First-principles data

formula; symmetry; system; method; surface energy [J/m2]
cubic perovskite PbTiO3(211) surface; -; -; r2SCAN; 0.85
YTa4C5; I4/m; (001) surface; r2SCAN; 1.30